the reaction CCHCHCC(C)O* → CCHCHC* + CCO* on Ir(111)
functional: r2SCAN+rVV10//rev-vdW-DF2
remark: the same calculation in rev-vdW-DF2 missed its lab check
activation barrier from the adsorbed reactant: 0.53 eV

beryllium–nitrogen neutral-atom pair in isolation, lowest-energy state found, μ > 0 for N(δ+) polarity
functional: scalar-relativistic r2SCAN
dipole moment (0.25 Å apart): 3.24 D
dipole moment (0.3 Å apart): 2.60 D
dipole moment (0.35 Å apart): 2.16 D
dipole moment (0.4 Å apart): 1.86 D
dipole moment (0.45 Å apart): 1.67 D
dipole moment (0.5 Å apart): 1.57 D